DFT-HSE06 run on hexagonal CuNi6Ge (P-6m2, no. 187), Fe-for-Ni substitution (Fe_Ni) (site 1 of 2), substitution level 1/18 (remark: doubtful: it includes the strain energy of another functional's geometry) finished: substitution energy = -0.49 eV
DFT-HSE06 run on rhombohedral Al9CaSr2 (R-3m, no. 166), Y-for-Sr substitution (Y_Sr), substitution level 1/8 finished: substitution energy = -0.69 eV
DFT (LDA) run on RhZnSb (F-43m), Bi substituting for Sb, 1 in 8 (remark: doubtful: it includes the strain energy of another functional's geometry) finished: substitution energy = 0.63 eV
r2SCAN+SOC run on hexagonal Al6Sr5 (P-6m2, no. 187), Hf-for-Sr substitution (Hf_Sr) (14-fold site), substitution level 1/20 finished: substitution energy = 0.79 eV
DFT (LDA) run on TiMo3N4 (P63/mmc), S substituting for N (next to 6 Mo), 1 in 16 (remark: doubtful: it includes the strain energy of another functional's geometry) finished: substitution energy = 2.53 eV
DFT (LDA) run on silicon-III, substitutional Mo (Mo_Si), substitution level 1/64 (remark: doubtful: it includes the strain energy of another functional's geometry) finished: substitution energy = 1.99 eV
DFT-HSE06 run on tetragonal ScY2Te2 (P4/mbm, no. 127), Hf-for-Y substitution (Hf_Y), substitution level 1/12 finished: substitution energy = 1.61 eV
SevenNet-0 (machine-learned potential) run on CrRhAs (P31m), V substituting for Cr, 1 in 9 (remark: not the ground state) finished: substitution energy = -0.35 eV
DFT-HSE06 run on rhombohedral CsHSe (R3m, no. 160), Te-for-Se substitution (Te_Se), substitution level 1/16 finished: substitution energy = 0.52 eV
DFT (LDA) run on PdPt3S4 (P42/m), Se substituting for S, 1 in 16 (remark: doubtful: it includes the strain energy of another functional's geometry) finished: substitution energy = 0.62 eV
r2SCAN+SOC run on monoclinic Zn9Mg2Ca (C2/m, no. 12), Hg-for-Zn substitution (Hg_Zn) (site 2 of 3), substitution level 1/27 (remark: doubtful: it includes the strain energy of another functional's geometry) finished: substitution energy = 0.18 eV
DFT-r2SCAN run on orthorhombic BiAg2O3 (Pnn2, no. 34), Hg-for-Ag substitution (Hg_Ag) (3-fold site), substitution level 1/8 (remark: doubtful: a missing or small moment may come from starting with too little spin, or none) finished: substitution energy = 0.27 eV
r2SCAN+D3(BJ) run on trigonal ZrHf3S7Se (P3m1, no. 156), Sn-for-Hf substitution (Sn_Hf) (site 2 of 3), substitution level 1/12 finished: substitution energy = 4.16 eV
MACE-MPA-0 (machine-learned potential) run on rhombohedral Ni9ScMg2 (R-3m, no. 166), Cd-for-Mg substitution (Cd_Mg), substitution level 1/6 finished: substitution energy = 0.62 eV
DFT (LDA) run on monoclinic NiZr2Ge2 (C2/m, no. 12), Fe-for-Ni substitution (Fe_Ni), substitution level 1/6 (remark: doubtful: it includes the strain energy of another functional's geometry) finished: substitution energy = 0.62 eV
PET-OMat-S (machine-learned potential) run on Ni2SnSb (Pmmn), As substituting for Sb, 1 in 8 finished: substitution energy = 0.05 eV
DFT-r2SCAN run on tetragonal NiPd4Mg5 (P4/mmm, no. 123), Co-for-Pd substitution (Co_Pd) (next to 8 Mg, 1 Ni and 5 Pd), substitution level 1/16 (remark: doubtful) finished: substitution energy = 2.18 eV
DFT-PBEsol run on TlInBr3 (R3), Cd substituting for In (site 2 of 2), 1 in 6 finished: substitution energy = 0.26 eV
DFT-r2SCAN run on hexagonal Cu3Mg2Ge (P63/mmc, no. 194), Li-for-Mg substitution (Li_Mg), substitution level 1/12 finished: substitution energy = -0.05 eV
r2SCAN+rVV10 run on hexagonal Mo2S2SeTe (P-6m2, no. 187), I-for-Se substitution (I_Se), substitution level 1/6 finished: substitution energy = 1.66 eV
r2SCAN+rVV10 run on orthorhombic GaMg2SbN4 (Pmn21, no. 31), Pb-for-Ga substitution (Pb_Ga), substitution level 1/4 finished: substitution energy = 3.73 eV
DFT-r2SCAN run on rhombohedral AlTi3C (R-3m, no. 166), Cl-for-C substitution (Cl_C), substitution level 1/7 finished: substitution energy = 2.78 eV
r2SCAN+D3(BJ) run on trigonal Sn2Ge2S3Se5 (P3m1, no. 156), In-for-Sn substitution (In_Sn) (next to 6 Se), substitution level 1/6 finished: substitution energy = 0.27 eV
DFT (LDA) run on monoclinic In3PAs2 (P21, no. 4), Mg-for-In substitution (Mg_In) (site 2 of 3), substitution level 1/12 (remark: doubtful: it includes the strain energy of another functional's geometry) finished: substitution energy = 0.03 eV
DFT-r2SCAN run on orthorhombic In3RhScMg (Pmma, no. 51), Hf-for-Sc substitution (Hf_Sc), substitution level 1/4 finished: substitution energy = 1.22 eV
DFT-r2SCAN run on tetragonal zircon BiVO4 (I41/amd), Mg substituting for Bi, 1 in 6 finished: substitution energy = -0.56 eV
PET-MAD-S 1.6 (machine-learned potential) run on LaNiBi (P63/mmc), Sb substituting for Bi, 1 in 12 finished: substitution energy = -0.79 eV
BEEF-vdW run on Sc6As2Te3Se (P-1), I substituting for Te (site 1 of 2), 1 in 9 (remark: doubtful: it includes the strain energy of another functional's geometry) finished: substitution energy = 0.66 eV
DFT-r2SCAN run on triclinic Ga6N2PAs3 (P1, no. 1), S-for-N substitution (S_N) (site 2 of 2), substitution level 1/4 finished: substitution energy = -1.00 eV
PBEsol+D3(BJ) run on monoclinic Zn3Hg3SeTe5 (Pm, no. 6), Au-for-Hg substitution (Au_Hg) (site 3 of 3), substitution level 1/6 (remark: doubtful: it includes the strain energy of another functional's geometry) finished: substitution energy = 1.00 eV
AM05 run on YSc4GaN6 (P2/m), C substituting for N (site 4 of 4), 1 in 12 (remark: doubtful: it includes the strain energy of another functional's geometry) finished: substitution energy = 4.27 eV
r2SCAN+D4 run on triclinic In2ZnS2Se2 (P1, no. 1), As-for-Se substitution (As_Se) (site 2 of 2), substitution level 1/10 (remark: doubtful: it includes the strain energy of another functional's geometry) finished: substitution energy = 1.84 eV